| Crystal | Space group | Functional | Remark | Relative energy E_rel (reference: I41/a structure) [meV per atom] |
|---|---|---|---|---|
| HgWO4 | C2/c | r2SCAN | doubtful: two programs disagree under PBEsol | -12.24 |
| Cu2ZnO4 | Fd-3m | PET-OMat-S (machine-learned potential) | - | -3.93 |
| BaWO4 | Cmcm | PBEsol | doubtful: two programs disagree under PBEsol | 59.19 |